With a mean-field microkinetic model on rev-vdW-DF2 (worse than guessing on published processes), we obtain for the Rh(EtCp)(cod)/purge/NH3/purge/H2/purge recipe for thermal ALD of Rh on Rh(111) (doses: 10 Pa for 2 s then 100 Pa for 10 s then 100 Pa for 10 s, with 5 s purges, cod: 1,5-cyclooctadiene) (remark: this model missed its lab check; the model has no sink for the precursor's carbon, so any that stays limits growth; no growth of Rh, with solid C favoured; that may be false, as this functional puts deposition too far uphill) a net Rh gain per ALD cycle at a substrate temperature of 200 °C of 0.00 atoms/nm².